{"compound": "Ru3Cu", "space_group": "P-6m2", "system": "Ag substituting for Cu, 25% Ag", "method": "PBE", "density of states within about 0.4 eV of the Fermi level [states/eV per atom]": 0.786}
{"compound": "Co1 Ge1 Ti1", "space_group": "P-62m", "method": "PBE", "density of states within about 0.4 eV of the Fermi level [states/eV per atom]": 0.799, "spin polarisation near the Fermi level [%]": 4.77, "largest spin moment on one atom [μB]": 0.241}
{"compound": "MnP-type CrP", "space_group": "Pnma", "system": "Mn substituting for Cr, 1 in 16", "method": "r2SCAN", "density of states within about 0.4 eV of the Fermi level [states/eV per atom]": 0.810}
{"compound": "C1 N1 Ta1 Ti1", "space_group": "R3m", "method": "PBE", "density of states within about 0.4 eV of the Fermi level [states/eV per atom]": 0.330}
{"compound": "Al3 Cu2 Ir2 Pt1", "space_group": "Cmm2", "method": "PBE", "density of states within about 0.4 eV of the Fermi level [states/eV per atom]": 0.384}
{"compound": "S8 V1 Zr1", "space_group": "P422", "method": "PBEsol", "density of states within about 0.4 eV of the Fermi level [states/eV per atom]": 0.292}
{"compound": "rock-salt LuS", "system": "Ti substitutional on Lu, 1 out of 16", "method": "PBEsol", "density of states within about 0.4 eV of the Fermi level [states/eV per atom]": 0.424, "spin polarisation near the Fermi level [%]": 2.77}
{"compound": "Al4 W1", "space_group": "P1", "system": "Cd substitutional on Al (site 7 of 7), 1 out of 24", "method": "vdW-DF-cx", "density of states within about 0.4 eV of the Fermi level [states/eV per atom]": 0.323}
{"compound": "NbAl12", "space_group": "Im-3", "method": "TPSS", "density of states within about 0.4 eV of the Fermi level [states/eV per atom]": 0.462}
{"compound": "Ir1 Se2", "space_group": "C2/m", "method": "LDA", "density of states within about 0.4 eV of the Fermi level [states/eV per atom]": 0.285}
{"compound": "C14 SrMg2", "method": "r2SCAN", "density of states within about 0.4 eV of the Fermi level [states/eV per atom]": 0.715}
{"compound": "Mo1 O1 Se1", "space_group": "P2_13", "system": "In substitutional on Mo, doped with 25% indium", "method": "PBE+D2", "density of states within about 0.4 eV of the Fermi level [states/eV per atom]": 0.643}
{"compound": "Al8 Cu3 Pt1", "space_group": "C222", "system": "neutral Al-on-Cu antisite (site 2 of 3), 36 atoms per supercell", "method": "PBEsol", "density of states within about 0.4 eV of the Fermi level [states/eV per atom]": 0.358}
{"compound": "Mo1 N2 Ta1", "space_group": "P-3m1", "system": "C substitutional on N, doped with 12.5% carbon", "method": "RPBE", "density of states within about 0.4 eV of the Fermi level [states/eV per atom]": 0.356}
{"compound": "Au1 Sn4", "space_group": "C2/c", "system": "neutral interstitial N atom, 30 atoms per supercell", "method": "PBE", "density of states within about 0.4 eV of the Fermi level [states/eV per atom]": 0.398}
{"compound": "Nb1 Ru2 Ti1", "space_group": "P4/mmm", "system": "Ag substitutional on Ti, doped with 12.5% silver and biaxially strained by +1% in the (001) plane", "method": "PBE", "remark": "doubtful", "density of states within about 0.4 eV of the Fermi level [states/eV per atom]": 0.675}
{"compound": "ZrGeSb", "space_group": "P4/nmm", "method": "PBEsol", "density of states within about 0.4 eV of the Fermi level [states/eV per atom]": 0.357}
{"compound": "Co3 Ru1 Si8", "space_group": "Pm-3m", "method": "PBE", "density of states within about 0.4 eV of the Fermi level [states/eV per atom]": 0.460}
{"compound": "Nb1 W3", "space_group": "P4/mmm", "system": "neutral Nb-on-W antisite (next to 8 W), 32 atoms per supercell", "method": "PBEsol", "density of states within about 0.4 eV of the Fermi level [states/eV per atom]": 0.432}
{"compound": "SnPt2Se6", "space_group": "P-3m1", "method": "r2SCAN+D3(BJ)", "density of states within about 0.4 eV of the Fermi level [states/eV per atom]": 0.112}
{"compound": "costibite CoSbS", "system": "Bi substitutional on Sb, 1 out of 8", "method": "r2SCAN+rVV10", "density of states within about 0.4 eV of the Fermi level [states/eV per atom]": 0.177}
{"compound": "Hf1 Pt1 Si2", "space_group": "Pmn2_1", "system": "neutral Si-on-Pt antisite, 32 atoms per supercell", "method": "PBEsol", "density of states within about 0.4 eV of the Fermi level [states/eV per atom]": 0.368}
{"compound": "Hf1 Pt1 S1 Se3", "space_group": "P3m1", "method": "PBE+D3(BJ)", "density of states within about 0.4 eV of the Fermi level [states/eV per atom]": 0.153}
{"compound": "Co6 Ir1 Pd1", "space_group": "Pmm2", "method": "PBE", "density of states within about 0.4 eV of the Fermi level [states/eV per atom]": 1.045, "spin polarisation near the Fermi level [%]": -38.64, "largest spin moment on one atom [μB]": 1.737}